Computed values

Calculations on the (110) surface of RhPSe [P213] (8.2 Å film) with r2SCAN (remark: doubtful: the gap is so narrow that the bands may be crossed or inverted) yield a calculated direct gap E_g,dir of 0.092 eV. With sX-LDA, we obtain for a (001) slab of RbSb [P2_12_12_1] (12.7 Å thick) a calculated direct gap E_g,dir of 0.966 eV. In the lab, bulk RbSb (P212121) shows a band gap of 0.88 eV. Calculations on a (100) slab of Br4CaTl2 [C2/m] (6.1 Å thick) with HISS yield a calculated direct gap E_g,dir of 4.739 eV. Calculations on a sheet of BrHSZr [R3m] (N = 4 layers) with HSE06+D3(BJ) (remark: doubtful: the run may have ended in a false, metastable or unconverged electronic or spin state) yield a calculated direct gap E_g,dir of 0.540 eV.